Crystal; Case; Functional; Remark; Forward activation barrier from the adsorbed reactant [eV]
dissociation of adsorbed SiH4 into adsorbed SiH3 and H on O-precovered Ru(0001) (7.9 O atoms per nm²); slab area 1.02 × 10⁻¹⁴ cm² per cell; rev-vdW-DF2; "this method missed its lab check on clean surfaces' barriers; it may split as it lands"; 0.00
the reaction Mo(CH2CHCH2)* → Mo* + CH2CHCH2* on Mo(110); -; rev-vdW-DF2; this method missed its lab check; 0.54
the reaction Rh(Cp)* → Rh(cyclo[CCHCHCHCH])* + H* on Rh(211); -; optB88-vdW//rev-vdW-DF2; the same calculation in rev-vdW-DF2 missed its lab check; 1.05
CH3CHOH* dissociation to CH2CHOH* + H* at the (111) surface of iridium; -; optB88-vdW//rev-vdW-DF2; the same calculation in rev-vdW-DF2 missed its lab check; 0.68